Al2InB3N6 (P31m)
functional: LDA
formation enthalpy: -0.93 eV/atom

cubic aluminium antimonide, neutral Al vacancy (V_{Al}), cell size N_atoms = 32
functional: GGA-PBE
remark: doubtful: the moment doesn't fit the electron count, so bands are partly filled on this k-mesh
total spin moment per cell: 1.845 μB
largest atomic spin magnetic moment: 0.122 μB

Sc4Se3Te3, neutral Se vacancy (6-fold site) in a sheet, 20-atom cell
functional: GGA-PBE
thickness between the outermost atoms: 6.889 Å
mean radial displacement of the defect's first coordination shell (positive outward): 0.046 Å
greatest distance moved by any host atom: 0.067 Å

Cd2SSe (Pmn2_1), (100) slab, 6.3 Å thick film
functional: LDA
nearest-neighbor distance averaged over all atoms: 2.478 Å
film thickness (nucleus to nucleus): 4.593 Å
shortest interatomic contact: 2.422 Å

magnesium telluride (P6_422), neutral Mg vacancy (V_{Mg}), 24-atom simulation cell, Mg-rich chemical potentials
functional: LDA
remark: doubtful
formation energy E_f: 3.45 eV

MgAg3 (I4/mmm), (100) slab, 4.1 Å thick film
functional: r²SCAN
remark: doubtful: it includes the strain energy of another functional's geometry
E_surf: 1.03 J m-2

CdSnAsP (Cc)
functional: r²SCAN
mh* (harmonic average over directions): 0.081 m₀
G_VRH: 28.59 GPa
E_VRH: 74.00 GPa
Poisson's ratio (Voigt–Reuss–Hill average): 0.294
polycrystalline P-wave velocity: 4.340 km s⁻¹
polycrystalline transverse sound velocity: 2.344 km s⁻¹

ScVAl2 (Pmmm), (110) surface, 6.9 Å film
functional: GGA-PBE
calculated energy gap: 0.00 eV

Al2AsSb (P1), neutral Al vacancy (V_{Al}) (site 1 of 6), 24 atoms per supercell, pure elements as reference
functional: MACE-MPA-0 (machine-learned potential)
formation energy E_f: 2.23 eV

niobium subcarbide (P-3m1), (10-10) slab, 10.9 Å thick film
functional: PET-OMAD-S (machine-learned potential)
E_surf: 2.93 J m-2

Al5N2P2As (R3m)
functional: r²SCAN
D(E) averaged from about 0.2 eV below to about 0.2 eV above EF: 0.050 states/eV per atom

WMoS4 (P-6m2), In substituting for Mo, under +3% of biaxial strain in the (0001) plane, 1 in 4
functional: PBE+D3(BJ)
lattice parameter a: 3.245 Å
unit-cell edge length c: 11.94 Å
mean dopant–neighbour distance over the 6 closest atoms: 2.549 Å
ΔV_atom/V_atom: -0.452 %

TaMoS2Se2 (P3m1), neutral S-on-Se antisite (next to 3 Ta), 24-atom cell, from the pure elements
functional: PET-MAD-S 1.6 (machine-learned potential)
remark: doubtful: it includes the strain energy of another functional's geometry
formation energy E_f: -0.64 eV

yttrium orthoniobate (P2/c), (001) slab, 5.3 Å thick film
functional: PBE0@PBE
EA: 2.02 eV

CdZnTe2 (Pmm2), Cl dopant on a Te site (Cl_{Te}) (site 4 of 6), x_Cl = 16.7%
functional: PBE+D3(BJ)
calculated maximum gap around the Fermi energy: 0.481 eV
calculated energy separation between the highest filled and lowest empty states: 0.000 eV

hafnium titanate (I4_1md), (110) slab, 4.7 Å thick film
functional: SCAN
EA: 3.99 eV

HfZr3S2Se4Te2, sheet
functional: rev-vdW-DF2
remark: doubtful
ionization potential (IP): 5.08 eV

GaAlAs2 (P1), neutral Al vacancy (V_{Al}) (site 3 of 3), cell size N_atoms = 24
functional: MS2
remark: doubtful
total spin moment per cell: 1.081 μB

CdZn3O4 (Cm), (010) slab, 5.0 Å thick film
functional: GGA-PBEsol
nearest-neighbor distance averaged over all atoms: 1.927 Å
film thickness (nucleus to nucleus): 3.582 Å
shortest interatomic contact: 1.862 Å

SnWO5 (Pmc2_1), Nb dopant on a Sn site (Nb_{Sn}), site fraction 1/4
functional: r²SCAN
calculated maximum gap around the Fermi energy: 0.949 eV
calculated energy separation between the highest filled and lowest empty states: 0.000 eV

orthorhombic ZnSiN2 (Pna21), (100) surface, 5.2 Å film
functional: GGA-PBE
EA: 3.07 eV

Mg3Zn2O5 (Immm), (001) slab, 22.7 Å thick film
functional: r²SCAN
calculated Eg^dir: 1.911 eV

TaNbC2 (R-3m), neutral N interstitial (N_{i}), cell size N_atoms = 32
functional: GGA-PBE
greatest distance moved by any host atom: 0.306 Å

Nb2TeSSe2, nanosheet
functional: LDA
remark: doubtful
work function Φ: 5.21 eV

ZrTiO4 (I-4m2), (100) surface, 7.8 Å film
functional: GGA-PBEsol
EA: 3.79 eV

villiaumite (sodium fluoride)
functional: HSE
calculated maximum gap around the Fermi energy: 8.432 eV
calculated energy separation between the highest filled and lowest empty states: 8.432 eV
lab value: band gap 12.0 eV (NaCl structure, approximate value)

InGa2Al2Sb5 (R3m), (11-20) slab, 6.6 Å thick film
functional: GGA-PBEsol
remark: doubtful
work function Φ: 4.73 eV

In2GaAlSbAs3 (Pmm2)
functional: GGA-PBEsol
cell volume per atom: 26.8 Å³ per atom

L12 ZrIr3, (111) slab, 6.9 Å thick film
functional: BLYP
D(E) averaged from about 0.2 eV below to about 0.2 eV above EF: 1.191 states/eV per atom

zinc-blende AlP (F-43m), (110) surface, 3.9 Å film
functional: LDA
EA: 4.01 eV

SnPb3F8 (Pm-3m)
functional: GGA-PBE
remark: doubtful: it includes the strain energy of another functional's geometry
excess enthalpy over a mechanical mixture of Fm-3m PbF2 and Fm-3m SnF2: 0.494 meV atom⁻¹

CsTlIBr2 (P4/mmm)
functional: RPBE
calculated energy gap: 0.00 eV